NiO (space group Fm-3m), (001) surface, 4.2 Å film; GGA-PBE (remark: not the ground state; doubtful); nearest-neighbor distance averaged over all atoms: 2.061 angstrom; min. internuclear distance: 2.061 angstrom
ScNb (space group P-6m2), (11-20) surface, 9.2 Å film; GGA-PBE; nearest-neighbor distance averaged over all atoms: 2.778 angstrom; geometric slab thickness excluding atomic radii: 8.022 angstrom; min. internuclear distance: 2.554 angstrom
WTi₅C₆(100) (space group C2/m), slab thickness = 6.4 Å; LDA; nearest-neighbor distance averaged over all atoms: 2.094 angstrom; geometric slab thickness excluding atomic radii: 4.333 angstrom; min. internuclear distance: 2.050 angstrom
ordered GeSe₀.₇₅S₀.₂₅, two-dimensional crystal; GGA-PBE; nearest-neighbor distance averaged over all atoms: 2.492 angstrom; thickness excluding van der Waals radii: 2.594 angstrom; lattice parameter a: 7.849 angstrom; lattice parameter b: 8.534 angstrom; average distance from Se to its 3 nearest neighbors: 2.622 angstrom; average distance from S to its 3 nearest neighbors: 2.473 angstrom